Calculated properties

crystal & space group & case & theory & remark & substitution energy [eV] \\
\hline
ordered W₀.₅Mo₀.₅SeTe & P3m1 & Ta_W center, +2.25% (0001) epitaxial strain, dopant fraction 1/4 & PET-OMAD-S (machine-learned potential) & doubtful: it includes the strain energy of another functional's geometry & -1.2 \\
selenium (Se) & P3₁21 & I_Se center, -1% (0001) epitaxial strain, dopant fraction 1/27 & r2SCAN & doubtful: it includes the strain energy of another functional's geometry & 0.7 \\